DFT results

crystal; case; functional; remark; result
AlMe3 adsorbed on fluorinated monoclinic HfO2(-111), with 18.3 F per nm²; coverage 0.76 per nm², intact; r2SCAN+rVV10; "partly dissociated, with a bond stretched by over 18%; the surface is metastable, as it has a lower form; at best metastable, as a reacted form is lower in r2SCAN+rVV10; a bond of the surface opens"; "shortest bond from adsorbate C to surface Hf 2.31 Å; shortest bond from adsorbate Al to surface F 1.82 Å; largest change in Al-C bond length on adsorption 0.444 Å"
CHCHCHCCH adsorbed on Hf/N-terminated HfN(100); -; rev-vdW-DF2; the program warned about an electronic state; "shortest bond from adsorbate C to surface Hf 2.26 Å; longest C-H bond length within the adsorbate 1.11 Å; longest C-C bond length within the adsorbate 1.50 Å"